Simulation summary

DD-RSH-CAM gives a F interstitial defect in zincblende CdS (remark: a lower state may be missing; this method missed its lab check) a transition level ε(1+/1-) measured from the VBM of 0.86 eV and a transition level ε(1+/1-) measured down from the CBM of 1.82 eV.
PBEsol ΔSCF on r2SCAN geometries predicts that substitutional N on the O site complexed with substitutional Si on the Hf site in m-HfO₂ (charge +3, on the O site with 3 Hf at 2.04 to 2.14 Å, atom: Hf with 6 O at 2.02 to 2.20 Å and 1 N at 2.55 Å, 2.2 Å from the defect) (remark: such values missed their lab check, which had only other elements; the frozen core may make Hf's shifts 10 to 20% too large) has a Hf 4f core-electron binding energy shift (ΔCEBE) relative to the pristine lattice of 0.71 eV.
ωB97M-V//PBE0-D3(BJ) gives the gas-phase reaction Nb(OMe)5 → NbH(OMe)4 + HCHO (remark: not checked against measurements; the saddle lies below the separated products) an enthalpy of activation, ΔH‡, at T = 298 K for one step of 192.0 kJ/mol, a Gibbs activation energy of the one-step reaction at 298 K and 1 bar of 190 kJ/mol, a Gibbs activation energy of the one-step reaction at 500 K and 1 bar of 190 kJ/mol and a Gibbs activation energy of the one-step reaction at 700 K and 1 bar of 190 kJ/mol.
r2SCAN+rVV10 gives CF/Rh(111), clean surface (coverage 1.01 per nm², intact) a surface distortion energy of 0.17 eV, a ΔE_def of the adsorbate of 0.04 eV, an interaction energy between the deformed adsorbate and the deformed surface of -5.70 eV, a nonlocal dispersion component of E_ads of -0.18 eV, a ΔZPE of adsorption of 0.09 eV and a highest harmonic vibrational frequency of the adsorbate of 1157 cm-1.
GGA-PBEsol gives pseudomorphic V on Ir(111) (remark: the same calculation in r2SCAN+rVV10 missed its lab check on wetting) an energy per atom to add ML 1, referenced to strain-free bulk metal (negative if wetting) of -0.21 eV, an energy change per atom on transferring metal from its unstrained bulk to monolayer 2 of -0.13 eV, an energy change per atom on transferring metal from its unstrained bulk to monolayer 3 of 0.09 eV, a γ(1 ML/substrate) − γ(bare substrate), with μ_metal = E_bulk of -0.53 J m-2 and an energy cost per atom of placing the first monolayer in the second layer, with the substrate's top layer above it of -1.14 eV.
B2GP-PLYP-D3(BJ)//ωB97X-D3(BJ) gives gaseous S3 (name: trisulfur) (remark: spin-contaminated) a first vertical ionization energy of 9.93 eV.
optB86b-vdW predicts that a bilayer of α-In2Se3 (fourfold side up) on α-In2Se3 (fourfold side down) in AbBcA AbCcA stacking (sites lettered from the bottom, anions in capitals) (remark: not checked against measurements; sensitive to the choice of valence shells) has an energy relative to AbBcA BcAaB stacking of 120.31 meV per unit cell and a van der Waals gap (distance between facing atomic planes) of 3.772 Å.
RPBE//rev-vdW-DF2 predicts that CH₃C(CH₂)NCHC_ad → CH₂C(CH₂)NCHC_ad + H_ad on δ-Ni₂Si (100) (Ni-terminated, axes b < a < c) (remark: not checked against measurements; the surface itself rearranges) has a ΔE_r (each adsorbed species calculated separately) of 0.47 eV.